{"formula": "LiMg2In2", "sg": "Cmcm, orthorhombic", "case": "wavelength: 300, thickness: 10", "xc": "PBEsol, from the optical spectrum", "plasma frequency of the conduction electrons [eV]": 5.75}
{"formula": "BaMg2CoH8", "sg": "P-3m1, trigonal", "xc": "r2SCAN+rVV10, from the optical spectrum", "plasma frequency of the conduction electrons [eV]": 2.76}
{"formula": "Pd5HgP", "sg": "P4/mmm, tetragonal", "case": "wavelength: 633, thickness: 10", "xc": "r2SCAN, from the optical spectrum", "plasma frequency of the conduction electrons [eV]": 4.81}
{"formula": "CaMgCd4", "sg": "P6/mmm", "xc": "r2SCAN, from the optical spectrum", "plasma frequency of the conduction electrons [eV]": 6.35}
{"formula": "RbSrRh4As4", "sg": "Cmmm, orthorhombic", "xc": "r2SCAN, from the optical spectrum", "plasma frequency of the conduction electrons [eV]": 3.46}
{"formula": "Sr2As", "sg": "I4/mmm, tetragonal", "xc": "r2SCAN+rVV10, from the optical spectrum", "plasma frequency of the conduction electrons [eV]": 1.54}
{"formula": "Ba6Ge", "sg": "P-31m, trigonal", "xc": "r2SCAN, from the optical spectrum", "plasma frequency of the conduction electrons [eV]": 1.24}
{"formula": "ThSe", "sg": "Fm-3m", "xc": "r2SCAN+rVV10, from the optical spectrum", "plasma frequency of the conduction electrons [eV]": 5.47}